crystal  system  theory  remark  minimum Zn-O distance between adsorbate Zn and surface O [Å]  largest change in Zn-C bond length on adsorption [Å]
ZnEt2 adsorbed on amorphous InGaZnO4 with 6.9 OH per nm²  non-dissociative adsorption, θ = 0.43 nm⁻²  r2SCAN+rVV10  one small patch, and a learned potential made the glass; the surface is metastable, as it has a lower form  2.13  0.045